Task: estimate the transition-state theory on r2SCAN+rVV10 result for the reaction Hf(NMe2)4 → Hf(NMe2)3* + NMe2* (Hf(NMe2)4 = tetrakis(dimethylamido)hafnium) at a full inhibitor layer of acetone (bound by acetone → C3H5O* + ½ H2; 4.7 per nm²) on clean (110) surface of tungsten (1.48 nm² supercell, gas pressure 10 Pa) (remark: not checked against measurements; a structure isn't fully relaxed; from a constrained structure, not a true saddle; with estimated vibrations).
Answer: log10 of the pre-exponential factor for the reaction from the adsorbed state in s⁻¹ at 250 °C 8.2 and log10 of the forward rate constant from the adsorbed state (s⁻¹) at 250 °C -25.0

Task: estimate the transition-state theory on r2SCAN+rVV10 result for the reaction F* + MoO2Cl2 → MoO2FCl2* (bound by one of its O in the place of that F) on amorphous HfO2 with 6.7 F per nm² (1.19 nm² cell, gas at 10 Pa) (remark: this method missed its lab check on sticking probabilities; a lower path may exist; includes a rearrangement of the surface; one patch of a glass that a learned potential made; the slab has a lower form; with estimated vibrations).
Answer: log10 of the pre-exponential factor for the reaction from the adsorbed state in s⁻¹ at 250 °C 12.9 and log10 of the forward rate constant from the adsorbed state (s⁻¹) at 250 °C 1.9

Task: estimate the transition-state theory on r2SCAN+rVV10 result for the reaction O-H* + AlH3(NMe3) → O-AlH2(NMe3)* + H2 (AlH3(NMe3) = trihydrido(trimethylamine)aluminium) at a full inhibitor layer of (dimethylamino)trimethylsilane (bound by SiMe3(NMe2) + H* → SiC3H9* + C2H7N; 0.7 per nm²) on methylated amorphous SiO2 (a model of SiOCH), with 2.8 Si-CH3 and 1.4 OH per nm² (1.45 nm² cell, gas at 10 Pa) (remark: not checked against measurements; one patch of a glass that a learned potential made; the slab may have a lower form; with estimated vibrations).
Answer: log10 of the pre-exponential factor for the reaction from the adsorbed state in s⁻¹ at 250 °C 11.6 and log10 of the forward rate constant from the adsorbed state (s⁻¹) at 250 °C -0.9